At the DFT (PBEsol) level, ScAg2Zn3 in P6/mmm shows a bulk elastic modulus of 104 GPa.
According to HISS, Hf₃SSeTe₄ in P3m1, no. 156 has a density of states within about 0.2 eV of the Fermi energy of 0.067 states/eV per atom.
At the optB88-vdW level, Cu₂CaSiSe₄ in I4̄2m, no. 121 shows a harmonic average of the effective mass of holes over crystal directions of 0.730 m₀.
According to hybrid DFT (HSE06), AcLuO3 in Cm (remark: doubtful: the cell's symmetry or starting geometry may have kept it from a lower structure) has a mixing enthalpy with respect to P3̄m1 Ac₂O₃ and P3̄m1 Lu₂O₃ of 92.20 meV/atom.